polar orthorhombic (Pca21) HfO2 with Lu on 18.8% of the cation sites and compensating vacancies on 4.69% of the O sites, stress-free, one quasi-random Hf26Lu6O61 cell / r2SCAN+rVV10 (remark: the polar phase is strongly distorted; a more distorted form of the stress-free polar phase is lower) / mean Bader charge of Lu 2.22 e / mean Bader charge of Hf 2.72 e / mean Bader charge of O -1.38 e
antipolar orthorhombic (Pbca) HfO2 doped with 6.25 cat.% Lu, charge-compensated by oxygen vacancies on 1.56% of the O sites, stress-free, one quasi-random Hf30Lu2O63 cell / r2SCAN+rVV10 / mean Bader charge of Lu 2.20 e / mean Bader charge of Hf 2.73 e / mean Bader charge of O -1.37 e
monoclinic (P21/c) HfO2 with Lu on 12.5% of the cation sites and Nb on 12.5% of the cation sites, stress-free, one quasi-random Hf24Lu4Nb4O64 cell / r2SCAN+rVV10 / mean Bader charge of Lu 2.21 e / mean Bader charge of Hf 2.72 e / mean Bader charge of Nb 2.88 e / mean Bader charge of O -1.34 e
tetragonal ZrO2:Lu,Nb (P42/nmc, 6.25% Lu and 6.25% Nb relative to all cations), stress-free, one quasi-random Zr28Lu2Nb2O64 cell / r2SCAN+rVV10 / mean Bader charge of Lu 2.24 e / mean Bader charge of Zr 2.70 e / mean Bader charge of Nb 2.84 e / mean Bader charge of O -1.34 e
antipolar Pbca-Hf0.5Zr0.5O2 with 12.5% of the host cations replaced by lutetium and 12.5% by tantalum, stress-free, one quasi-random Hf12Zr12Lu4Ta4O64 cell / r2SCAN+rVV10 / mean Bader charge of Lu 2.22 e / mean Bader charge of Hf 2.73 e / mean Bader charge of Zr 2.69 e / mean Bader charge of Ta 3.04 e / mean Bader charge of O -1.34 e
antipolar orthorhombic (Pbca) ZrO2 with Lu on 12.5% of the cation sites and Nb on 12.5% of the cation sites, stress-free, one quasi-random Zr24Lu4Nb4O64 cell / r2SCAN+rVV10 / mean Bader charge of Lu 2.22 e / mean Bader charge of Zr 2.69 e / mean Bader charge of Nb 2.88 e / mean Bader charge of O -1.33 e
tetragonal ZrO2:Lu,Ta (P42/nmc, 3.12% Lu and 3.12% Ta relative to all cations), stress-free, one quasi-random Zr30LuTaO64 cell / r2SCAN+rVV10 / mean Bader charge of Lu 2.23 e / mean Bader charge of Zr 2.70 e / mean Bader charge of Ta 3.00 e / mean Bader charge of O -1.35 e
Lu,Nb:Hf0.5Zr0.5O2, orthorhombic Pbcn, 12.5% Lu + 12.5% Nb on cation sites, stress-free, one quasi-random Hf12Zr12Lu4Nb4O64 cell / r2SCAN+rVV10 / mean Bader charge of Lu 2.23 e / mean Bader charge of Hf 2.73 e / mean Bader charge of Zr 2.70 e / mean Bader charge of Nb 2.90 e / mean Bader charge of O -1.34 e